We ran r2SCAN+U on Mn2V4O13 (space group C2, monoclinic) and found that its density is 2.12 g/cm^3 and its signed distance to the hull of all other phases (positive above) is 46 meV atom⁻¹. We ran PBE on GaSBr (space group P42, tetragonal) and found that its density is 2.88 g/cm^3, its signed distance to the hull of all other phases (positive above) is 43 meV atom⁻¹ and its atomisation energy per atom is 3.09 eV per atom. We ran r2SCAN+rVV10 on B2O3 (space group P63/mcm, hexagonal) (ISPIN = 1) and found that its density is 1.75 g/cm^3 and its atomisation energy per atom is 6.74 eV per atom. As measured, B2O3 (amorphous) has a density of 1.84 g/cm³ (commercial glass, from specific gravity). As measured, B2O3 (phase not stated) has a cohesive energy of 3145.7 kJ/mol (298 K, enthalpy of atomisation at 298.15 K). We ran r2SCAN on Na2CoO3 (space group Cmc21, orthorhombic) and found that its density is 3.03 g/cm^3, its signed distance to the hull of all other phases (positive above) is 20 meV atom⁻¹ and its atomisation energy per atom is 4.02 eV per atom. When RuBr2Cl2 (space group Cmmm) is calculated with r2SCAN+rVV10, the density is 4.40 g/cm^3, the signed distance to the hull of all other phases (positive above) is -22 meV atom⁻¹ and the atomisation energy per atom is 3.04 eV per atom. When CoTeO4 (space group P21/c, monoclinic) is calculated with r2SCAN+U, the density is 6.18 g/cm^3 and the signed distance to the hull of all other phases (positive above) is -74 meV atom⁻¹. When W5Ge2B (space group I4/mcm, tetragonal) is calculated with r2SCAN, the density is 15.89 g/cm^3, the atomisation energy per atom is 6.60 eV per atom and the density of states at the Fermi energy is 0.47 per eV per atom. When RaPd2As2 (space group I4/mmm, tetragonal) is calculated with r2SCAN, the density is 8.27 g/cm^3, the atomisation energy per atom is 3.83 eV per atom and the density of states at the Fermi energy is 0.639 per eV per atom. When RbCrF4 (space group P4/mmm, tetragonal) is calculated with r2SCAN+U, the density is 3.77 g/cm^3 and the signed distance to the hull of all other phases (positive above) is 17 meV atom⁻¹. We ran r2SCAN+rVV10 on AgSnF6 (space group P-1, triclinic) and found that its density is 5.10 g/cm^3, its signed distance to the hull of all other phases (positive above) is -24 meV atom⁻¹ and its atomisation energy per atom is 3.69 eV per atom. We ran r2SCAN+D4 on GaI3 (space group I-42m, tetragonal) and found that its density is 4.22 g/cm^3 and its signed distance to the hull of all other phases (positive above) is 20 meV atom⁻¹. When GaI3 (monoclinic, P21/c) is measured, the density is 4.5 g/cm³ (298 K). We ran r2SCAN+U on CoSbF6 (space group R-3, rhombohedral) and found that its density is 4.22 g/cm^3. We ran r2SCAN on PaBC (space group I41/amd) and found that its density is 10.97 g/cm^3, its signed distance to the hull of all other phases (positive above) is 21 meV atom⁻¹, its atomisation energy per atom is 7.42 eV per atom and its density of states at the Fermi energy is 0.31 per eV per atom. When ThFeP2 (space group Cccm, orthorhombic) (ISPIN = 1) is calculated with r2SCAN, the density is 8.15 g/cm^3, the atomisation energy per atom is 5.23 eV per atom and the density of states at the Fermi energy is 0.651 per eV per atom. When Ti2NiSi6 (space group C222, orthorhombic) (ISPIN = 1) is calculated with PBE, the density is 4.39 g/cm^3, the atomisation energy per atom is 5.09 eV per atom and the density of states at the Fermi energy is 0.22 per eV per atom. We ran r2SCAN+rVV10 on Cs2ScInBr6 (space group Fm-3m, cubic) and found that its density is 4.04 g/cm^3, its signed distance to the hull of all other phases (positive above) is 39 meV atom⁻¹ and its atomisation energy per atom is 3.51 eV per atom. We ran r2SCAN+U on MgMn(CO3)2 (space group P2/c) and found that its density is 3.37 g/cm^3 and its signed distance to the hull of all other phases (positive above) is 5 meV atom⁻¹. When delafossite CuAlO2 (space group R-3m, rhombohedral) is calculated with PBE, the density is 4.96 g/cm^3, the signed distance to the hull of all other phases (positive above) is -34 meV atom⁻¹ and the atomisation energy per atom is 5.34 eV per atom. Experimentally, it has a density of 5.06 g/cm³ (delafossite). We ran r2SCAN on NiFeO(PO4) (space group C2/c, monoclinic) and found that its density is 4.33 g/cm^3, its signed distance to the hull of all other phases (positive above) is 14 meV atom⁻¹ and its atomisation energy per atom is 5.28 eV per atom. When BaCo2Se4 (space group I4/m, tetragonal) is calculated with r2SCAN, the density is 5.53 g/cm^3, the signed distance to the hull of all other phases (positive above) is 118 meV atom⁻¹, the atomisation energy per atom is 3.89 eV per atom and the density of states at the Fermi energy is 0.75 per eV per atom. We ran r2SCAN+U on CoCl2 (space group Fd-3m, cubic) and found that its density is 3.35 g/cm^3 and its signed distance to the hull of all other phases (positive above) is 12 meV atom⁻¹. In experiments on CoCl2 (hexagonal, R-3m), the density is 3.356 g/cm³ (298 K). We ran r2SCAN on V2Rh3Ir3 (space group R-3m, rhombohedral) and found that its density is 15.03 g/cm^3, its signed distance to the hull of all other phases (positive above) is 5 meV atom⁻¹, its atomisation energy per atom is 6.36 eV per atom and its density of states at the Fermi energy is 0.49 per eV per atom. When MnO2H (space group C2/m, monoclinic) is calculated with r2SCAN, the density is 4.06 g/cm^3, the signed distance to the hull of all other phases (positive above) is 42 meV atom⁻¹ and the atomisation energy per atom is 4.48 eV per atom. In experiments on MnO2H (manganite (γ), P21/c), the density is 4.3 g/cm³. When Gd3GaS6 (space group P21/c, monoclinic) is calculated with PBE, the density is 5.40 g/cm^3, the signed distance to the hull of all other phases (positive above) is 110 meV atom⁻¹ and the atomisation energy per atom is 4.85 eV per atom. We ran PBEsol on LiFeSn (space group P4/nmm, tetragonal) and found that its density is 6.16 g/cm^3 and its density of states at the Fermi energy is 0.37 per eV per atom. When Co2CuAl3 (space group P-3m1, trigonal) is calculated with r2SCAN, the density is 6.04 g/cm^3, the signed distance to the hull of all other phases (positive above) is 28 meV atom⁻¹, the atomisation energy per atom is 4.43 eV per atom and the density of states at the Fermi energy is 0.21 per eV per atom. We ran r2SCAN on Be(BF4)2 (space group P-4, tetragonal) and found that its density is 2.33 g/cm^3, its signed distance to the hull of all other phases (positive above) is 37 meV atom⁻¹ and its atomisation energy per atom is 5.21 eV per atom. We ran r2SCAN+U on Cr3F7 (space group C2/m, monoclinic) and found that its density is 3.54 g/cm^3. We ran PBEsol on Pt2AcO4 (space group I41/a, tetragonal) and found that its density is 11.91 g/cm^3 and its density of states at the Fermi energy is 0.69 per eV per atom. When La2ZnO2Cl4 (space group P-4m2, tetragonal) is calculated with r2SCAN+rVV10, the density is 4.61 g/cm^3 and the atomisation energy per atom is 5.17 eV per atom. We ran r2SCAN on CsKO (space group P4/nmm, tetragonal) and found that its density is 4.27 g/cm^3, its signed distance to the hull of all other phases (positive above) is 32 meV atom⁻¹ and its atomisation energy per atom is 2.57 eV per atom. We ran r2SCAN on NbV2O7 (space group R-3m, rhombohedral) and found that its density is 2.70 g/cm^3, its signed distance to the hull of all other phases (positive above) is 35 meV atom⁻¹, its atomisation energy per atom is 6.23 eV per atom and its density of states at the Fermi energy is 0.22 per eV per atom.